Ba2SnPbO6 in C2/m, -2% uniaxial strain along [100]
functional: r²SCAN
strain energy per atom: 3.824 meV atom⁻¹
uniaxial stress (tension positive): -4.133 GPa

palmierite-type Ba3Nb2O8 in R-3m, -3% biaxial strain in the (10-10) plane, other dimensions held
functional: LDA
strain energy per atom: 24.57 meV atom⁻¹
average in-plane stress (tensile positive): -8.684 GPa

In2TeS4 in C2/m, -2.25% equibiaxial strain in (001), other strain components zero
functional: r2SCAN+D3(BJ)
strain energy per atom: 5.405 meV atom⁻¹
average in-plane stress (tensile positive): -1.594 GPa

CdHg4SeTe4 in R3m, +1.5% biaxial strain in the (11-20) plane
functional: HSE
strain energy per atom: 3.307 meV atom⁻¹
average in-plane stress (tensile positive): 1.052 GPa

LiCuGa2Se4 in I-4, uniaxial strain ε = +0.75% along [110]
functional: r²SCAN
strain energy per atom: 0.260 meV atom⁻¹
uniaxial stress (tension positive): 0.490 GPa

Pb3S2Se in C2/c, -2.4% biaxial strain in the (001) plane
functional: GGA-PBEsol
strain energy per atom: 7.265 meV atom⁻¹
average in-plane stress (tensile positive): -1.852 GPa

AlN in Fm-3m, -2.4% biaxial strain in the (001) plane
functional: mBEEF
strain energy per atom: 17.21 meV atom⁻¹
average in-plane stress (tensile positive): -14.37 GPa

Ga3Al2BAs6 in P3m1, under biaxial strain of +1.6% in the (0001) plane
functional: GFN1-xTB (tight binding)
strain energy per atom: 4.666 meV atom⁻¹
average in-plane stress (tensile positive): 2.114 GPa

InAlBP3 in Cm, +2.4% [010] uniaxial strain, lateral dimensions fixed
functional: GGA-PBEsol
strain energy per atom: 4.936 meV atom⁻¹
uniaxial stress (tension positive): 3.538 GPa

GaB2N2P in I-4m2, -1.5% biaxial strain in the (110) plane
functional: r²SCAN
strain energy per atom: 6.450 meV atom⁻¹
average in-plane stress (tensile positive): -7.032 GPa

TiNiGe in Pnma, under biaxial strain of -1.5% in the (001) plane
functional: GGA-PBEsol
strain energy per atom: 5.995 meV atom⁻¹
average in-plane stress (tensile positive): -4.824 GPa

PdSn2 in Fm-3m, uniaxial strain ε = +3% along [001]
functional: MS0
remark: doubtful
strain energy per atom: 5.440 meV atom⁻¹

ZrTiS4 in P-3m1, under biaxial strain of -0.75% in the (0001) plane
functional: r2SCAN+D3(BJ)
strain energy per atom: 1.477 meV atom⁻¹
average in-plane stress (tensile positive): -1.346 GPa

BaAlGaB2O7 in R3, uniaxial strain ε = -1.2% along [11-20]
functional: r²SCAN
strain energy per atom: 0.732 meV atom⁻¹
uniaxial stress (tension positive): -1.328 GPa

BaO2 (barium dioxide) in Cmcm, uniaxial strain ε = -2.4% along [010]
functional: GGA-PBEsol
strain energy per atom: 0.154 meV atom⁻¹
uniaxial stress (tension positive): -0.097 GPa

TiPt4Al in Cmmm, under biaxial strain of +2% in the (001) plane
functional: PET-MAD-S 1.6 (machine-learned potential)
strain energy per atom: 7.505 meV atom⁻¹
average in-plane stress (tensile positive): 3.847 GPa

SnCSi in Imm2, under biaxial strain of -1.2% in the (001) plane
functional: CHGNet 0.3.0 (machine-learned potential)
strain energy per atom: 1.312 meV atom⁻¹
average in-plane stress (tensile positive): -1.038 GPa

RaSrSTe in R3m, uniaxial strain ε = +3% along [0001]
functional: r2SCAN+rVV10
strain energy per atom: 4.563 meV atom⁻¹
uniaxial stress (tension positive): 1.400 GPa

K3VO4 (tripotassium orthovanadate) in I-42m, +2% equibiaxial strain in (001), other strain components zero
functional: r²SCAN
strain energy per atom: 3.828 meV atom⁻¹
average in-plane stress (tensile positive): 1.449 GPa

rock salt calcium monoselenide in Fm-3m, uniaxial strain ε = +1% along [111]
functional: optB88-vdW
strain energy per atom: 0.616 meV atom⁻¹
uniaxial stress (tension positive): 0.743 GPa

Al2Se3 (dialuminum triselenide) in Cc, under biaxial strain of +1% in the (001) plane
functional: PET-MAD-S 1.6 (machine-learned potential)
strain energy per atom: 0.977 meV atom⁻¹
average in-plane stress (tensile positive): 0.615 GPa

Rb2AgRhH6 in P-3m1, under biaxial strain of -4.5% in the (0001) plane
functional: GGA-PBEsol
strain energy per atom: 10.27 meV atom⁻¹
average in-plane stress (tensile positive): -2.537 GPa

NaMg2AlS4 in I-42m, +2.4% equibiaxial strain in (100), other strain components zero
functional: r2SCAN+D3(BJ)
strain energy per atom: 8.812 meV atom⁻¹
average in-plane stress (tensile positive): 2.525 GPa

Ag2CdSiSeTe3 in Cm, -1.2% biaxial strain in the (100) plane
functional: PET-OMat-S (machine-learned potential)
strain energy per atom: 1.886 meV atom⁻¹
average in-plane stress (tensile positive): -0.818 GPa